Simulation summary

According to r²SCAN, LaAsO3 (space group P2_1/m) has a highest polar longitudinal frequency of 762 cm-1.
According to r2SCAN and HSE06, Ba2InOsO6 (space group Fm-3m) has a highest polar longitudinal frequency of 728 cm-1.
At the r²SCAN level, Ba4PtO6 (space group R-3c) shows a highest polar longitudinal frequency of 522 cm-1.
At the r²SCAN level, Zr2Pt2AlSb (space group I-42d) shows a highest polar longitudinal frequency of 301 cm-1.
According to r2SCAN+U and HSE06, BiNiF5 (space group C2/c) has a highest polar longitudinal frequency of 582 cm-1.
According to r²SCAN, HfNb(PO4)3 (space group R3c) has a highest polar longitudinal frequency of 1269 cm-1.
At the r2SCAN and r2SCAN+rVV10 level, KZnSb (space group P-6m2) shows a highest polar longitudinal frequency of 231 cm-1.
At the r²SCAN level, Ag2GeSiS4 (space group Pmn21) shows a highest polar longitudinal frequency of 548 cm-1.
At the r2SCAN and r2SCAN+rVV10 level, ordered W0.25Mo0.75Se0.5S1.5 (space group P-6m2) shows a highest polar longitudinal frequency of 467 cm-1.
At the r²SCAN level, erbium orthophosphate (space group I4_1/amd) shows a highest polar longitudinal frequency of 1191 cm-1.
According to PBEsol+U, Ba3CaIrO6 (space group R-3c) has a highest polar longitudinal frequency of 564 cm-1.
According to r²SCAN, AgScCr2O8 (space group I-4m2) has a highest polar longitudinal frequency of 967 cm-1.
At the r²SCAN level, neodymium aluminum borate (space group R32) shows a highest polar longitudinal frequency of 1472 cm-1.
According to r²SCAN, ThOS (space group P4/nmm) has a highest polar longitudinal frequency of 580 cm-1.
At the r2SCAN and r2SCAN+rVV10 level, ordered Mg0.5Zn0.5Te (space group R3m) shows a highest polar longitudinal frequency of 296 cm-1.
According to r2SCAN and r2SCAN+rVV10, Ca3Sb2Te2S4 (space group R-3m) has a highest polar longitudinal frequency of 335 cm-1.
According to r2SCAN and r2SCAN+rVV10, DyAl3Cl12 (space group P3112) has a highest polar longitudinal frequency of 590 cm-1.
At the r2SCAN and PBEsol+U level, Ca2CuFeO3S (space group P4/nmm) shows a highest polar longitudinal frequency of 731 cm-1.
According to r2SCAN+U and HSE06, PbCo3(P2O7)2 (space group P2_1/c) has a highest polar longitudinal frequency of 1218 cm-1.
According to r²SCAN, rocksalt terbium mononitride has a highest polar longitudinal frequency of 505 cm-1.
According to r2SCAN+U and HSE06, Cu8Fe2O5(PO4)4 (space group C2) has a highest polar longitudinal frequency of 1139 cm-1.
At the r²SCAN level, Ca4GeS5 (space group I4) shows a highest polar longitudinal frequency of 342 cm-1.
According to r²SCAN, AlSnSbO6 (space group P-31c) has a highest polar longitudinal frequency of 785 cm-1.
According to r²SCAN, CaS3O10 (space group P21/c) has a highest polar longitudinal frequency of 1429 cm-1.
According to r²SCAN, hexatitanic acid (space group C2/m) has a highest polar longitudinal frequency of 3595 cm-1.
At the r2SCAN and r2SCAN+rVV10 level, NbS4 (space group C2/c) shows a highest polar longitudinal frequency of 535 cm-1.
According to r²SCAN, Ag3SnP7 (space group P2_1/m) has a highest polar longitudinal frequency of 466 cm-1.
According to r²SCAN, Sc2Hf2O7 (space group C2/m) has a highest polar longitudinal frequency of 1001 cm-1.
According to r²SCAN, FeSi4P4 (space group P1) has a highest polar longitudinal frequency of 531 cm-1.
According to r²SCAN, Sr6CaHf(BO3)6 (space group R-3) has a highest polar longitudinal frequency of 1379 cm-1.
According to r²SCAN, CsZr2(AsO4)3 (space group R-3c) has a highest polar longitudinal frequency of 995 cm-1.
At the r2SCAN and HSE06 level, CuTeF6 (space group P-1) shows a highest polar longitudinal frequency of 580 cm-1.